## β-Si3N4 (space group P63/m), S migration by the vacancy mechanism, path: the lowest for long-range travel, on N's site, paired with a vacancy of N, charge +2
PBEsol results
remark: a rival form or path lies close; not checked against measurements
minimum eigenvalue of ΔP$_{ij}$ = P$_{ij}$(saddle) − ⟨P$_{ij}$(ground state)⟩, averaged over orientations, P being the elastic dipole tensor (positive for expansion): -12.4 eV
ΔP$_2$ (ΔP$_1$ ≤ ΔP$_2$ ≤ ΔP$_3$), principal values of the saddle-point elastic dipole minus the orientation-averaged ground-state dipole, positive = expansive: -5.8 eV
maximum eigenvalue of the elastic dipole difference P$_{saddle}$ − ⟨P$_{gs}$⟩, with ⟨ ⟩ the average over orientations (positive = expansive): 29.5 eV

## C (space group Fd-3m), Br migration by the interstitial mechanism, path: the lowest for long-range travel, charge +1
PBEsol results
remark: the same calculation in r2SCAN missed its lab check
minimum eigenvalue of ΔP$_{ij}$ = P$_{ij}$(saddle) − ⟨P$_{ij}$(ground state)⟩, averaged over orientations, P being the elastic dipole tensor (positive for expansion): -31.3 eV
ΔP$_2$ (ΔP$_1$ ≤ ΔP$_2$ ≤ ΔP$_3$), principal values of the saddle-point elastic dipole minus the orientation-averaged ground-state dipole, positive = expansive: -17.5 eV
maximum eigenvalue of the elastic dipole difference P$_{saddle}$ − ⟨P$_{gs}$⟩, with ⟨ ⟩ the average over orientations (positive = expansive): 48.0 eV

## hexagonal La2O3 (space group P-3m1), B migration by the vacancy mechanism, path: the lowest for long-range travel within one plane, on La's site, paired with a vacancy of La, charge -3
HSE06 results
remark: a rival form or path lies close; not checked against measurements
minimum eigenvalue of ΔP$_{ij}$ = P$_{ij}$(saddle) − ⟨P$_{ij}$(ground state)⟩, averaged over orientations, P being the elastic dipole tensor (positive for expansion): -13.6 eV
ΔP$_2$ (ΔP$_1$ ≤ ΔP$_2$ ≤ ΔP$_3$), principal values of the saddle-point elastic dipole minus the orientation-averaged ground-state dipole, positive = expansive: -6.0 eV
maximum eigenvalue of the elastic dipole difference P$_{saddle}$ − ⟨P$_{gs}$⟩, with ⟨ ⟩ the average over orientations (positive = expansive): 5.5 eV

## β-gallia (space group C2/m, #12), interstitial Cl diffusion, path: the lowest for long-range travel along one line, charge +1
PBEsol results
remark: a rival form or path lies close; not checked against measurements
minimum eigenvalue of ΔP$_{ij}$ = P$_{ij}$(saddle) − ⟨P$_{ij}$(ground state)⟩, averaged over orientations, P being the elastic dipole tensor (positive for expansion): -7.5 eV
ΔP$_2$ (ΔP$_1$ ≤ ΔP$_2$ ≤ ΔP$_3$), principal values of the saddle-point elastic dipole minus the orientation-averaged ground-state dipole, positive = expansive: -5.7 eV
maximum eigenvalue of the elastic dipole difference P$_{saddle}$ − ⟨P$_{gs}$⟩, with ⟨ ⟩ the average over orientations (positive = expansive): 2.6 eV

## hexagonal germanium oxide, interstitial Li diffusion, path: the lowest for long-range travel along one line, charge +1
PBEsol results
remark: not checked against measurements
minimum eigenvalue of ΔP$_{ij}$ = P$_{ij}$(saddle) − ⟨P$_{ij}$(ground state)⟩, averaged over orientations, P being the elastic dipole tensor (positive for expansion): -1.2 eV
ΔP$_2$ (ΔP$_1$ ≤ ΔP$_2$ ≤ ΔP$_3$), principal values of the saddle-point elastic dipole minus the orientation-averaged ground-state dipole, positive = expansive: -1.0 eV
maximum eigenvalue of the elastic dipole difference P$_{saddle}$ − ⟨P$_{gs}$⟩, with ⟨ ⟩ the average over orientations (positive = expansive): 2.3 eV

## rock-salt zirconium mononitride, interstitial B diffusion, path: the lowest for long-range travel
r2SCAN results
remark: a rival form or path lies close; not checked against measurements
minimum eigenvalue of ΔP$_{ij}$ = P$_{ij}$(saddle) − ⟨P$_{ij}$(ground state)⟩, averaged over orientations, P being the elastic dipole tensor (positive for expansion): -10.6 eV
ΔP$_2$ (ΔP$_1$ ≤ ΔP$_2$ ≤ ΔP$_3$), principal values of the saddle-point elastic dipole minus the orientation-averaged ground-state dipole, positive = expansive: -1.3 eV
maximum eigenvalue of the elastic dipole difference P$_{saddle}$ − ⟨P$_{gs}$⟩, with ⟨ ⟩ the average over orientations (positive = expansive): 9.9 eV

## periclase (magnesia), interstitial Zn diffusion, path: the lowest for long-range travel, charge +2
PBEsol results
remark: not checked against measurements
minimum eigenvalue of ΔP$_{ij}$ = P$_{ij}$(saddle) − ⟨P$_{ij}$(ground state)⟩, averaged over orientations, P being the elastic dipole tensor (positive for expansion): -14.7 eV
ΔP$_2$ (ΔP$_1$ ≤ ΔP$_2$ ≤ ΔP$_3$), principal values of the saddle-point elastic dipole minus the orientation-averaged ground-state dipole, positive = expansive: 5.4 eV
maximum eigenvalue of the elastic dipole difference P$_{saddle}$ − ⟨P$_{gs}$⟩, with ⟨ ⟩ the average over orientations (positive = expansive): 11.0 eV

## m-hafnium dioxide, interstitial Ag diffusion, path: the lowest for long-range travel, charge +1
PBEsol results
remark: a rival form or path lies close; not checked against measurements
minimum eigenvalue of ΔP$_{ij}$ = P$_{ij}$(saddle) − ⟨P$_{ij}$(ground state)⟩, averaged over orientations, P being the elastic dipole tensor (positive for expansion): 1.1 eV
ΔP$_2$ (ΔP$_1$ ≤ ΔP$_2$ ≤ ΔP$_3$), principal values of the saddle-point elastic dipole minus the orientation-averaged ground-state dipole, positive = expansive: 10.4 eV
maximum eigenvalue of the elastic dipole difference P$_{saddle}$ − ⟨P$_{gs}$⟩, with ⟨ ⟩ the average over orientations (positive = expansive): 14.6 eV

## fcc copper, Cu-vacancy-assisted migration of Cu-site Nb, path: the lowest for long-range travel
r2SCAN results
remark: a rival form or path lies close; the same calculation in PBEsol missed its lab check
minimum eigenvalue of ΔP$_{ij}$ = P$_{ij}$(saddle) − ⟨P$_{ij}$(ground state)⟩, averaged over orientations, P being the elastic dipole tensor (positive for expansion): -1.4 eV
ΔP$_2$ (ΔP$_1$ ≤ ΔP$_2$ ≤ ΔP$_3$), principal values of the saddle-point elastic dipole minus the orientation-averaged ground-state dipole, positive = expansive: 1.7 eV
maximum eigenvalue of the elastic dipole difference P$_{saddle}$ − ⟨P$_{gs}$⟩, with ⟨ ⟩ the average over orientations (positive = expansive): 6.7 eV

## cubic boron monoarsenide (space group F$\bar{4}$3m, #216), interstitial P diffusion, path: the lowest for long-range travel, charge -1
PBEsol results
remark: not checked against measurements
minimum eigenvalue of ΔP$_{ij}$ = P$_{ij}$(saddle) − ⟨P$_{ij}$(ground state)⟩, averaged over orientations, P being the elastic dipole tensor (positive for expansion): -9.6 eV
ΔP$_2$ (ΔP$_1$ ≤ ΔP$_2$ ≤ ΔP$_3$), principal values of the saddle-point elastic dipole minus the orientation-averaged ground-state dipole, positive = expansive: -0.6 eV
maximum eigenvalue of the elastic dipole difference P$_{saddle}$ − ⟨P$_{gs}$⟩, with ⟨ ⟩ the average over orientations (positive = expansive): 12.4 eV

## hexagonal gallium(III) nitride, Ga-vacancy-assisted migration of Ga-site Ca, path: the lowest for long-range travel within one plane, charge -4
HSE06 results
remark: the pair may not be bound; a rival form or path lies close; not checked against measurements
minimum eigenvalue of ΔP$_{ij}$ = P$_{ij}$(saddle) − ⟨P$_{ij}$(ground state)⟩, averaged over orientations, P being the elastic dipole tensor (positive for expansion): -12.2 eV
ΔP$_2$ (ΔP$_1$ ≤ ΔP$_2$ ≤ ΔP$_3$), principal values of the saddle-point elastic dipole minus the orientation-averaged ground-state dipole, positive = expansive: -4.5 eV
maximum eigenvalue of the elastic dipole difference P$_{saddle}$ − ⟨P$_{gs}$⟩, with ⟨ ⟩ the average over orientations (positive = expansive): 5.9 eV

## zinc-blende indium(III) phosphide, P-vacancy-assisted migration of P-site As, path: the lowest for long-range travel, charge +1
r2SCAN results
remark: a rival form or path lies close; this method missed its lab check
minimum eigenvalue of ΔP$_{ij}$ = P$_{ij}$(saddle) − ⟨P$_{ij}$(ground state)⟩, averaged over orientations, P being the elastic dipole tensor (positive for expansion): -2.6 eV
ΔP$_2$ (ΔP$_1$ ≤ ΔP$_2$ ≤ ΔP$_3$), principal values of the saddle-point elastic dipole minus the orientation-averaged ground-state dipole, positive = expansive: 1.2 eV
maximum eigenvalue of the elastic dipole difference P$_{saddle}$ − ⟨P$_{gs}$⟩, with ⟨ ⟩ the average over orientations (positive = expansive): 14.0 eV

## diamond-cubic Ge (space group Fd-3m), Ni migration by the interstitial mechanism, path: the lowest for long-range travel, charge 0
r2SCAN results
remark: an unconfirmed saddle; this method missed its lab check
minimum eigenvalue of ΔP$_{ij}$ = P$_{ij}$(saddle) − ⟨P$_{ij}$(ground state)⟩, averaged over orientations, P being the elastic dipole tensor (positive for expansion): -2.4 eV
ΔP$_2$ (ΔP$_1$ ≤ ΔP$_2$ ≤ ΔP$_3$), principal values of the saddle-point elastic dipole minus the orientation-averaged ground-state dipole, positive = expansive: -1.0 eV
maximum eigenvalue of the elastic dipole difference P$_{saddle}$ − ⟨P$_{gs}$⟩, with ⟨ ⟩ the average over orientations (positive = expansive): -0.1 eV

## zincite (zinc(II) oxide), interstitial Li diffusion, path: the lowest for long-range travel along one line, charge +1
HSE06 results
remark: a rival form or path lies close; not checked against measurements
minimum eigenvalue of ΔP$_{ij}$ = P$_{ij}$(saddle) − ⟨P$_{ij}$(ground state)⟩, averaged over orientations, P being the elastic dipole tensor (positive for expansion): -1.5 eV
ΔP$_2$ (ΔP$_1$ ≤ ΔP$_2$ ≤ ΔP$_3$), principal values of the saddle-point elastic dipole minus the orientation-averaged ground-state dipole, positive = expansive: 2.0 eV
maximum eigenvalue of the elastic dipole difference P$_{saddle}$ − ⟨P$_{gs}$⟩, with ⟨ ⟩ the average over orientations (positive = expansive): 2.0 eV

## bixbyite In2O3 (space group Ia-3), N migration by the interstitial mechanism, path: the lowest for long-range travel, charge +3
r2SCAN results
remark: a rival form or path lies close; not checked against measurements
minimum eigenvalue of ΔP$_{ij}$ = P$_{ij}$(saddle) − ⟨P$_{ij}$(ground state)⟩, averaged over orientations, P being the elastic dipole tensor (positive for expansion): -8.0 eV
ΔP$_2$ (ΔP$_1$ ≤ ΔP$_2$ ≤ ΔP$_3$), principal values of the saddle-point elastic dipole minus the orientation-averaged ground-state dipole, positive = expansive: -5.7 eV
maximum eigenvalue of the elastic dipole difference P$_{saddle}$ − ⟨P$_{gs}$⟩, with ⟨ ⟩ the average over orientations (positive = expansive): 3.5 eV

## diamond cubic elemental silicon (space group Fd$\bar{3}$m, #227), Si-vacancy-assisted migration of Si-site N, path: the lowest for long-range travel, charge -1
HSE06 results
remark: the same calculation in r2SCAN missed its lab check
minimum eigenvalue of ΔP$_{ij}$ = P$_{ij}$(saddle) − ⟨P$_{ij}$(ground state)⟩, averaged over orientations, P being the elastic dipole tensor (positive for expansion): -15.1 eV
ΔP$_2$ (ΔP$_1$ ≤ ΔP$_2$ ≤ ΔP$_3$), principal values of the saddle-point elastic dipole minus the orientation-averaged ground-state dipole, positive = expansive: 8.4 eV
maximum eigenvalue of the elastic dipole difference P$_{saddle}$ − ⟨P$_{gs}$⟩, with ⟨ ⟩ the average over orientations (positive = expansive): 19.9 eV